First-principles data

amorphous InGaZnO4 with 6.9 OH per nm², reaction OH* + EtOH → OEt* + H2O (surface group's replacement), 1.16 nm² cell
functional: RPBE//r2SCAN+rVV10
remark: not checked against measurements; one patch of a glass that a learned potential made
adsorption energy prior to reaction (negative values indicate binding): 0.29 eV
reaction energy from separated reactants to separated products: 0.45 eV
net energy change from isolated reactants to isolated products at the most favorable site examined: 0.39 eV
reaction energy from isolated reactants to adsorbed products (before desorption): 0.38 eV
desorption energy of the gas-phase product: 0.07 eV

Si(111) with a single chlorine atom chemisorbed on each first-layer silicon atom, etch step (*Si)3SiCl + H2O(g) → (*Si)3Si(OH) + HCl(g) (H2O replacing Cl), 1.15 nm² surface cell
functional: r2SCAN+rVV10
remark: not checked against measurements
pre-reaction adsorption energy (negative = favorable): -0.14 eV
reaction energy from separated reactants to separated products: 0.10 eV
reaction energy from separated reactants to adsorbed products: -0.17 eV
desorption energy of the gas-phase product: 0.26 eV

Si0.5Ge0.5(100) with Si–OH and Ge–H on every dimer, alternating between the two sides of the row, etch step (*Ge)(*GeH)(*Si)Si(OH) + HBr(g) → (*Ge)(*Si)SiBr(OH) + *GeH2 (HBr breaking the Si-Ge dimer bond), silicon atom with starting bonds of 1.66 Å to oxygen, 2.36 Å to silicon and 2.40 and 2.46 Å to germanium, losing the 2.46 Å bond, 1.22 nm² simulation cell
functional: rev-vdW-DF2//r2SCAN+rVV10
remark: not checked against measurements; one random arrangement of the alloy
pre-reaction adsorption energy (negative = favorable): -0.46 eV
reaction energy from separated reactants to product: -1.02 eV

a-SiO2 (4.1 Si-CH3/nm²), etch step (*O)2Si(CH3)2 + H2O(g) → (*O)2Si(CH3)(OH) + CH4(g) (H2O replacing CH3), 1.45 nm² slab cell, reaction at the Si with starting bonds of 1.64 and 1.65 Å to O and 1.84 and 1.85 Å to C, of which the 1.85 Å one is cleaved
functional: HSE06-D3(BJ)//r2SCAN+rVV10
remark: not checked against measurements; one patch of a glass that a learned potential made; one site of one small amorphous model
pre-reaction adsorption energy (negative = favorable): -0.41 eV

bare Al(111), reaction AlHMe2 → AlMe2* + H* (dissociative adsorption), 1.10 nm² cell
functional: rev-vdW-DF2//r2SCAN+rVV10
remark: not checked against measurements
adsorption energy prior to reaction, negative for binding: -1.11 eV
reaction energy relative to the separated reactants: -0.51 eV

bare bixbyite In2O3(111), etch step CF3I(g) → CF3 (on 1 O) + I (on 3 In) (CF3I breaking its C-I bond), 1.78 nm² cell
functional: r2SCAN+rVV10
remark: not checked against measurements
pre-reaction adsorption energy (negative = favorable): -0.86 eV
reaction energy from separated reactants to product: -3.71 eV

NH2/NH-terminated β-Si3N4(0001) (6.0 and 6.0 nm⁻², respectively), etch step (*N)2(*NH)Si(NH2) + HI(g) → (*N)2(*NH)SiI + NH3(g) (HI replacing NH2), 1.50 nm² surface cell
functional: r2SCAN+rVV10
remark: not checked against measurements; a proton is already shared or passed in the adsorbed state
pre-reaction adsorption energy, negative for a bound state: -1.26 eV

4H-SiC(0001), with one OH on each top Si atom, reaction O-H* + InMe3 → O-InMe2* + CH4 (first ligand exchange), 0.98 nm² cell
functional: HSE06-D3(BJ)//r2SCAN+rVV10 with a CCSD(T) cluster correction
remark: not checked against measurements; on the hexagonally stacked one of this polytype's two terraces
adsorption energy prior to reaction (negative values indicate binding): -0.71 eV
reaction energy from separated reactants to separated products: -1.80 eV
reaction energy from isolated reactants to adsorbed products (before desorption): -1.99 eV
desorption energy of the gas-phase product: 0.19 eV

Ge(111), with one H on each top Ge atom, etch step (*Ge)3GeH + N2O(g) → (*Ge)2GeH-O-*Ge + N2(g) (N2O inserting O into the Ge-Ge back bond), 1.25 nm² cell
functional: HSE06-D3(BJ)//r2SCAN+rVV10 with a ωB97M-V cluster correction
remark: not checked against measurements
pre-reaction adsorption energy (negative = favorable): -0.15 eV
reaction energy from separated reactants to separated products: -2.72 eV
reaction energy from separated reactants to adsorbed products: -2.83 eV
desorption energy of the gas-phase product: 0.10 eV

LiF(100), ligand transfer F* + Al(NMe2)3 → NMe2* + AlF(NMe2)2, which hands NMe2 to a top Li atom (originally bonded to 5 F), 1.18 nm² cell
functional: r2SCAN+rVV10
remark: not checked against measurements
pre-reaction adsorption energy, negative for a bound state: -1.45 eV
ΔE_rxn (separated reactants → separated products, lowest-energy surface configuration found): 1.82 eV

α-AlF3 (01-12) surface with one additional AlF3 unit on it, ligand transfer F* + CCl4 → Cl* + CFCl3, which hands Cl to the added Al atom (originally bonded to 5 F), 1.92 nm² surface cell
functional: RPBE//r2SCAN+rVV10
remark: not checked against measurements
pre-reaction adsorption energy, negative for a bound state: 0.44 eV
reaction energy from the separated reactants to the separated products: 0.08 eV
reaction energy from the separated reactants to the adsorbed products, before desorption: 1.23 eV

diamond(100)-(2×1), with one H on each dimer atom, etch step (*C)2(*CH)CH + H2O(g) → (*C)(*CH)CH(OH) + *CH (H2O breaking the C-C back bond), 1.01 nm² cell
functional: r2SCAN+rVV10
remark: not checked against measurements
pre-reaction adsorption energy (negative = favorable): -0.14 eV
reaction energy from separated reactants to product: 3.49 eV

hydroxylated α-Al2O3(0001), with 15.3 bridging OH per nm², reaction O-H* + Al(iPr)3 → O-Al(iPr)2* + C3H8 (first ligand exchange), 1.37 nm² cell
functional: r2SCAN+rVV10
remark: not checked against measurements
adsorption energy prior to reaction (negative values indicate binding): -1.69 eV
reaction energy from separated reactants to separated products: -2.83 eV
net energy change from isolated reactants to isolated products at the most favorable site examined: -3.02 eV
reaction energy from isolated reactants to adsorbed products (before desorption): -3.26 eV
desorption energy of the gas-phase product: 0.42 eV

clean Y2O3(111) surface of the bixbyite phase, ligand transfer O* + SO2Cl2 → O-SO2Cl* + Cl*, which hands Cl to a top Y atom (originally bonded to 5 O), 1.94 nm² surface cell
functional: HSE06-D3(BJ)//r2SCAN+rVV10
remark: not checked against measurements
pre-reaction adsorption energy, negative for a bound state: -1.28 eV
reaction energy from the separated reactants to the product: -2.64 eV

otherwise adsorbate-free InN(10-10) surface, reaction NH3(g) + CH3* → NH2* + CH4(g) (exchange with a surface group; the molecule's H atom bonds to the surface group's C atom, and the rest of the molecule stays on the surface) at a surface In atom, with an H-terminated N neighbour, 1.61 nm² supercell
functional: rev-vdW-DF2//r2SCAN+rVV10
remark: not checked against measurements
adsorption energy prior to reaction, negative for binding: -1.36 eV
reaction energy from separated reactants to separated products: -0.66 eV
reaction energy from separated reactants to adsorbed products, before desorption: -0.51 eV

hydroxylated monoclinic ZrO2(-111) with 2.3 singly coordinated (terminal) OH, 2.3 bridging OH and 2.3 H2O per nm², reaction O-H* + Zr(NMe2)4 → O-Zr(NMe2)3* + HNMe2 (first ligand exchange), 1.33 nm² surface cell
functional: ωB97M-V//r2SCAN+rVV10
remark: not checked against measurements; other bonds change too
adsorption energy prior to reaction, negative for binding: -1.71 eV
reaction energy from separated reactants to separated products: -2.27 eV
reaction energy from separated reactants to adsorbed products, before desorption: -2.05 eV